crystal  symmetry  functional  result
orthorhombic Cu2Yb  Imma  DFT-r2SCAN  Drude plasma energy ħΩ_p 3.81 eV; √⟨v_F²⟩ 4.14 ×10⁵ m/s; ρ·λ 14.8 ×10⁻¹⁶ Ω m²; smallest principal plasma frequency 3.59 eV; max. plasma freq. 4.18 eV; ρ_0λ along the best axis 12.1 ×10⁻¹⁶ Ω m²
trigonal AmNiAtO6  P312  r²SCAN+U  Drude plasma energy ħΩ_p 0.32 eV; √⟨v_F²⟩ 1.44 ×10⁵ m/s; ρ·λ 706 ×10⁻¹⁶ Ω m²; smallest principal plasma frequency 0.29 eV; max. plasma freq. 0.39 eV; ρ_0λ along the best axis 519 ×10⁻¹⁶ Ω m²
monoclinic Au3AgSc  Cm  DFT-r2SCAN  Drude plasma energy ħΩ_p 4.50 eV; √⟨v_F²⟩ 6.74 ×10⁵ m/s; ρ·λ 17.4 ×10⁻¹⁶ Ω m²; smallest principal plasma frequency 4.42 eV; max. plasma freq. 4.61 eV; ρ_0λ along the best axis 16.7 ×10⁻¹⁶ Ω m²
orthorhombic PtPd  Pmmn  DFT-r2SCAN  Drude plasma energy ħΩ_p 6.51 eV; √⟨v_F²⟩ 4.20 ×10⁵ m/s; ρ·λ 6.11 ×10⁻¹⁶ Ω m²; smallest principal plasma frequency 6.31 eV; max. plasma freq. 6.71 eV; ρ_0λ along the best axis 5.70 ×10⁻¹⁶ Ω m²
tetragonal VTi  P4/nmm  DFT-r2SCAN  Drude plasma energy ħΩ_p 3.82 eV; √⟨v_F²⟩ 2.43 ×10⁵ m/s; ρ·λ 9.28 ×10⁻¹⁶ Ω m²; smallest principal plasma frequency 3.71 eV; max. plasma freq. 3.86 eV; ρ_0λ along the best axis 8.75 ×10⁻¹⁶ Ω m²
TlFe2SnO6  P1  r²SCAN+U  Drude plasma energy ħΩ_p 0.49 eV; √⟨v_F²⟩ 1.67 ×10⁵ m/s; ρ·λ 600 ×10⁻¹⁶ Ω m²; smallest principal plasma frequency 0.46 eV; max. plasma freq. 0.52 eV; ρ_0λ along the best axis 477 ×10⁻¹⁶ Ω m²
Ce5AgSn3  P63/mcm  DFT-r2SCAN  Drude plasma energy ħΩ_p 1.31 eV; √⟨v_F²⟩ 1.68 ×10⁵ m/s; ρ·λ 56.2 ×10⁻¹⁶ Ω m²; smallest principal plasma frequency 0.93 eV; max. plasma freq. 1.84 eV; ρ_0λ along the best axis 28.9 ×10⁻¹⁶ Ω m²
Y3AgAl  Cmcm  DFT-r2SCAN  Drude plasma energy ħΩ_p 1.82 eV; √⟨v_F²⟩ 2.15 ×10⁵ m/s; ρ·λ 36.1 ×10⁻¹⁶ Ω m²; smallest principal plasma frequency 1.24 eV; max. plasma freq. 2.05 eV; ρ_0λ along the best axis 29.5 ×10⁻¹⁶ Ω m²
rhombohedral AlAu4Y2  R-3m  DFT-r2SCAN  Drude plasma energy ħΩ_p 3.85 eV; √⟨v_F²⟩ 5.27 ×10⁵ m/s; ρ·λ 20.2 ×10⁻¹⁶ Ω m²; smallest principal plasma frequency 3.31 eV; max. plasma freq. 4.10 eV; ρ_0λ along the best axis 19.1 ×10⁻¹⁶ Ω m²
tetragonal In3Rh4Fe  P4/mmm  DFT-r2SCAN  Drude plasma energy ħΩ_p 3.18 eV; √⟨v_F²⟩ 4.44 ×10⁵ m/s; ρ·λ 25.0 ×10⁻¹⁶ Ω m²; smallest principal plasma frequency 2.41 eV; max. plasma freq. 3.50 eV; ρ_0λ along the best axis 21.7 ×10⁻¹⁶ Ω m²
orthorhombic Zn3Ag4La2  Fmmm  DFT-r2SCAN  Drude plasma energy ħΩ_p 3.91 eV; √⟨v_F²⟩ 4.97 ×10⁵ m/s; ρ·λ 17.0 ×10⁻¹⁶ Ω m²; smallest principal plasma frequency 3.59 eV; max. plasma freq. 4.24 eV; ρ_0λ along the best axis 14.4 ×10⁻¹⁶ Ω m²
orthorhombic SnAg2Sc3  Cmmm  DFT-r2SCAN  Drude plasma energy ħΩ_p 3.91 eV; √⟨v_F²⟩ 3.90 ×10⁵ m/s; ρ·λ 13.3 ×10⁻¹⁶ Ω m²; smallest principal plasma frequency 3.82 eV; max. plasma freq. 4.01 eV; ρ_0λ along the best axis 12.8 ×10⁻¹⁶ Ω m²
monoclinic Sn2CaBa2Sb4  C2/m  r²SCAN+rVV10  Drude plasma energy ħΩ_p 2.71 eV; √⟨v_F²⟩ 5.45 ×10⁵ m/s; ρ·λ 41.7 ×10⁻¹⁶ Ω m²; smallest principal plasma frequency 1.47 eV; max. plasma freq. 3.34 eV; ρ_0λ along the best axis 29.2 ×10⁻¹⁶ Ω m²
orthorhombic Ga3Y2Ge  Pmm2  DFT-r2SCAN  Drude plasma energy ħΩ_p 4.05 eV; √⟨v_F²⟩ 6.62 ×10⁵ m/s; ρ·λ 20.8 ×10⁻¹⁶ Ω m²; smallest principal plasma frequency 3.56 eV; max. plasma freq. 4.44 eV; ρ_0λ along the best axis 17.7 ×10⁻¹⁶ Ω m²
orthorhombic Fe13Mn3  Amm2  DFT-r2SCAN  Drude plasma energy ħΩ_p 3.64 eV; √⟨v_F²⟩ 2.91 ×10⁵ m/s; ρ·λ 13.7 ×10⁻¹⁶ Ω m²; smallest principal plasma frequency 3.45 eV; max. plasma freq. 3.86 eV; ρ_0λ along the best axis 12.9 ×10⁻¹⁶ Ω m²
tetragonal Sn6Ir4Zr  I-42m  DFT-r2SCAN  Drude plasma energy ħΩ_p 2.88 eV; √⟨v_F²⟩ 4.43 ×10⁵ m/s; ρ·λ 27.8 ×10⁻¹⁶ Ω m²; smallest principal plasma frequency 2.34 eV; max. plasma freq. 3.74 eV; ρ_0λ along the best axis 18.4 ×10⁻¹⁶ Ω m²
tetragonal SnPdPt2  P4/mmm  DFT-r2SCAN  Drude plasma energy ħΩ_p 2.31 eV; √⟨v_F²⟩ 4.29 ×10⁵ m/s; ρ·λ 41.3 ×10⁻¹⁶ Ω m²; smallest principal plasma frequency 2.05 eV; max. plasma freq. 2.43 eV; ρ_0λ along the best axis 36.7 ×10⁻¹⁶ Ω m²
Nb2OsB2  P4/mnc  DFT-r2SCAN  Drude plasma energy ħΩ_p 2.88 eV; √⟨v_F²⟩ 2.87 ×10⁵ m/s; ρ·λ 18.5 ×10⁻¹⁶ Ω m²; smallest principal plasma frequency 2.80 eV; max. plasma freq. 3.02 eV; ρ_0λ along the best axis 16.4 ×10⁻¹⁶ Ω m²
tetragonal MnNbZr  I4mm  DFT-r2SCAN  Drude plasma energy ħΩ_p 3.55 eV; √⟨v_F²⟩ 4.06 ×10⁵ m/s; ρ·λ 17.1 ×10⁻¹⁶ Ω m²; smallest principal plasma frequency 2.68 eV; max. plasma freq. 3.92 eV; ρ_0λ along the best axis 14.3 ×10⁻¹⁶ Ω m²
HfAu4  I4/m  DFT-r2SCAN  Drude plasma energy ħΩ_p 3.73 eV; √⟨v_F²⟩ 6.29 ×10⁵ m/s; ρ·λ 25.8 ×10⁻¹⁶ Ω m²; smallest principal plasma frequency 3.54 eV; max. plasma freq. 4.08 eV; ρ_0λ along the best axis 21.1 ×10⁻¹⁶ Ω m²
cubic ordered Mg0.5Zn0.5Ag  Fm-3m  DFT-r2SCAN  Drude plasma energy ħΩ_p 8.92 eV; √⟨v_F²⟩ 14.1 ×10⁵ m/s; ρ·λ 8.82 ×10⁻¹⁶ Ω m²
orthorhombic Zn2Co2La7  Cmmm  DFT-r2SCAN  Drude plasma energy ħΩ_p 2.92 eV; √⟨v_F²⟩ 2.87 ×10⁵ m/s; ρ·λ 18.0 ×10⁻¹⁶ Ω m²; smallest principal plasma frequency 2.65 eV; max. plasma freq. 3.10 eV; ρ_0λ along the best axis 15.4 ×10⁻¹⁶ Ω m²
Pd5Au2Te  I4/mmm  DFT-r2SCAN  Drude plasma energy ħΩ_p 4.52 eV; √⟨v_F²⟩ 4.50 ×10⁵ m/s; ρ·λ 11.7 ×10⁻¹⁶ Ω m²; smallest principal plasma frequency 4.44 eV; max. plasma freq. 4.69 eV; ρ_0λ along the best axis 11.7 ×10⁻¹⁶ Ω m²
orthorhombic RuMn3Ta4  Pmmm  DFT-r2SCAN  Drude plasma energy ħΩ_p 4.14 eV; √⟨v_F²⟩ 6.09 ×10⁵ m/s; ρ·λ 17.8 ×10⁻¹⁶ Ω m²; smallest principal plasma frequency 3.45 eV; max. plasma freq. 4.46 eV; ρ_0λ along the best axis 15.5 ×10⁻¹⁶ Ω m²